First-principles data

Q: What does r²SCAN give for cubic PbHfO3 [Pm-3m]?
A: The ⟨V_Bader⟩(Pb) is 20.9 Å^3, the ⟨V_Bader⟩(Hf) is 9.5 Å^3 and the ⟨V_Bader⟩(O) is 13.4 Å^3.

Q: What does r²SCAN give for LaZrNi2As2 [P-3m1]?
A: The ⟨V_Bader⟩(La) is 21.8 Å^3, the ⟨V_Bader⟩(Zr) is 14.1 Å^3, the ⟨V_Bader⟩(Ni) is 15.2 Å^3 and the ⟨V_Bader⟩(As) is 21.5 Å^3.